First-principles data

Task: estimate the rev-vdW-DF2 result for SiH$_3$N(CH$_3$)$_2$ adsorbed on the Si-precovered (13.7 nm⁻²), Co/Si-terminated (100) surface of CoSi (1.17 nm² cell).
Answer: nearest-neighbour N_ads–Si_surf distance 2.03 Å, C–N bond distance in the adsorbate 1.49 Å, N–Si bond distance in the adsorbate 1.84 Å and longest silicon-hydrogen bond length in the adsorbate 1.50 Å

Q: What does rev-vdW-DF2 give for SiH3N(CH3)2 adsorbed on Si-terminated MnP-type RhSi(011) (axes b < a < c) precovered with 3.8 PF3 per nm² (1.58 nm² cell) (remark: the layer rearranges into a higher form than its reference, and a lower one may exist; an adsorbed state may be short-lived; it may split as it lands)?
A: The nearest-neighbour N_ads–Si_surf distance is 1.95 Å, the nearest-neighbour Si_ads–Rh_surf distance is 2.38 Å, the shortest adsorbate-surface Si-Si bond length is 2.88 Å, the nearest-neighbour H_ads–Rh_surf distance is 1.65 Å, the C–N bond distance in the adsorbate is 1.49 Å and the N–Si bond distance in the adsorbate is 1.88 Å.